Calculated properties

[PBEsol] α-cristobalite SiO2(101) with a single-silanol density of 4.9 nm⁻², band of the Si-O stretch of OH bonded to Si (mixed with the motion of the slab's own bonds; 3 modes per cell) at the reacting site before the step O-HfBr3* + H2O → O-HfBr2(OH)* + HBr (earlier: HfBr4 binds at O-H and loses Br as HBr), supercell cross-section 1.6 nm² (remark: not checked against measurements): infrared intensity (per cell, field normal to the surface) = 34 km/mol